crystal, case, theory, remark, result
SiH3F* dissociation to SiH2F* + H* at the (321) surface of molybdenum, -, rev-vdW-DF2, not checked against measurements, "reaction energy relative to isolated adsorbed species, without coadsorbate interactions -1.06 eV"
bare TiN(100) surface, "reaction MoO2Cl2 → MoO2Cl2* (between the inhibitors) at a full inhibitor layer of benzotriazole (bound by benzotriazole → C6H4N3* + ½ H2; 5.0 per nm²), less one molecule per cell,, 1.78 nm² cell", r2SCAN+rVV10, not checked against measurements, energy of the adsorbed products relative to the separated reactants -2.11 eV
the reaction CH3C(O)2CHC(CH2)O* + O* → CH3C(O)2CHC(CH)O* + OH* on Ru(10-15), -, optB88-vdW//rev-vdW-DF2, not checked against measurements, "reaction energy relative to isolated adsorbed species, without coadsorbate interactions 0.85 eV"
reaction SiH2N(C(CH3)(NCH(CH3)2))(CH(CH3)2)* → iPr-amd* + SiH2* on Ni/Si-terminated NiSi(010) (axes b < a < c), "iPr-amd: N,N'-diisopropylacetamidinate", optB88-vdW//rev-vdW-DF2, not checked against measurements, "reaction energy relative to isolated adsorbed species, without coadsorbate interactions -0.57 eV"
clean tungsten (110) surface, "reaction CoCp(CO)2 → C7H4CoO2* + H* (by C-H scission; CoCp(CO)2 = dicarbonyl(cyclopentadienyl)cobalt), 1.13 nm² cell", RPBE//r2SCAN+rVV10, not checked against measurements, energy of the adsorbed products relative to the separated reactants -2.33 eV
amorphous phase of SiO2, "reaction Si-O + H2S → Si-SH + H-O of one molecule with one Si-O bond, at one 1.64 Å bond picked for a low transition state, with the attacked Si bonded to 4 O, and the leaving O to 2 Si at an angle of 128° to the bond", rev-vdW-DF2 on r2SCAN+rVV10 geometries, the same calculation in r2SCAN+rVV10 missed its lab check on reaction energies; a learned potential made the glass, "reaction energy ΔE referenced to the isolated molecule and the bare glass, negative if favorable 0.26 eV"
hfac* + N2H4* → Hhfac* + NH2NH* on Ir(211), "Hhfac: hexafluoroacetylacetone (enol), hfac: hexafluoroacetylacetonate", r2SCAN+rVV10//rev-vdW-DF2, not checked against measurements, "reaction energy relative to isolated adsorbed species, without coadsorbate interactions -0.22 eV"
"breakup of surface-bound SiH3CH3 into an adsorbed SiH2CH3 fragment and one hydrogen adatom on the scandium/silicon-terminated (010) face of ScSi (c the shortest axis, b the longest)", -, r2SCAN+rVV10//rev-vdW-DF2, not checked against measurements; the program warned about an electronic state, "reaction energy relative to isolated adsorbed species, without coadsorbate interactions -0.18 eV"
"otherwise uncovered Si0.5Ge0.5(001)-2×1, commensurate with the silicon lattice at −2.0% strain", "reaction SiCl3* → SiCl2* + Cl* (decomposition of an adsorbed fragment; the group's Cl moves to a surface Si atom that is two bonds from its site, and its Si atom bonds to a surface Ge atom that is two bonds from its site) at the two atoms of one dimer (Si-SiCl3 and Si-Cl), 2.36 nm² cell", rev-vdW-DF2//r2SCAN+rVV10, not checked against measurements; one random arrangement of the alloy; the reference surface relaxed to a lower form, "E_rxn to the product, at the best site located -0.14 eV"
the reaction Mo(NH2)I4* + H* → Mo(NH2)I3* + HI* on Mo/N-terminated β-Mo2N(001), -, r2SCAN+rVV10//rev-vdW-DF2, "this method puts whole depositions too far uphill; the program warned about an electronic state; close to its periodic image, so may depend on the cell's size", "reaction energy relative to isolated adsorbed species, without coadsorbate interactions 1.08 eV"
reaction Co(acac)* + O* → Co* + CH3C(O)2CHC(CH3)O* on Co(0001), acac: acetylacetonate, RPBE//rev-vdW-DF2, this method puts whole depositions too far uphill, "reaction energy relative to isolated adsorbed species, without coadsorbate interactions 0.85 eV"
reaction Rh(hfac)(CO)2* + O* → Rh(hfac)(CO)* + CO2* on Rh(111), hfac: hexafluoroacetylacetonate, RPBE//rev-vdW-DF2, this method puts whole depositions too far uphill, "reaction energy relative to isolated adsorbed species, without coadsorbate interactions 0.23 eV"
OSG (SiCOH) with two methyl groups per three Si atoms (modeled as Si27C18O45H54), "reaction Si-O + HBr → Si-Br + H-O of one molecule with one Si-O bond, at one 1.62 Å bond picked as typical, with the attacked Si bonded to 4 O, and the leaving O to 2 Si at an angle of 139° to the bond", PBE0-D3(BJ) on r2SCAN+rVV10 geometries, the same calculation in r2SCAN+rVV10 missed its lab check on reaction energies; the glass is a bond-switching model, "reaction energy ΔE referenced to the isolated molecule and the bare glass, negative if favorable 0.38 eV"
the reaction MoF6* + H* → MoF5* + HF* on Si-terminated Mo5Si3(110), -, RPBE//rev-vdW-DF2, this method puts whole depositions too far uphill, "reaction energy relative to isolated adsorbed species, without coadsorbate interactions 0.45 eV"
SiI3N(CH3)2* → SiI2N(CH3)2* + I* on the Si-terminated C54-TiSi2(111) surface, -, RPBE//rev-vdW-DF2, not checked against measurements, "reaction energy relative to isolated adsorbed species, without coadsorbate interactions -1.01 eV"